First-principles data

Calculations on EuTa₄N₅ (P6₃/mmc) with r2SCAN yield a calculated band gap of 0.00 eV.
With r2SCAN+U, we obtain for LaFeTeO₆ (P3̄1c) a net spin moment of 0.00 μB per atom.